Calculations on CdHgSSe (P3m1, no. 156) with PET-OMAD-S (machine-learned potential) yield a volume of 26.7 Å³ per atom.
Calculations on AlGa2InO6 (P1, no. 1) with PBE yield a volume of 11.4 Å³ per atom.